{"compound": "periclase (magnesium monoxide)", "system": "H interstitial (Hᵢ), charge -1, atom: Mg with 6 O at 1.97 to 2.13 Å, 3.5 Å from the defect", "method": "PBEsol ΔSCF on r2SCAN geometries", "remark": "such values missed their lab check, which had only other elements; the frozen core may make Mg's shifts 10 to 20% too large", "Mg 2p core-level shift relative to the perfect crystal [eV]": -0.58}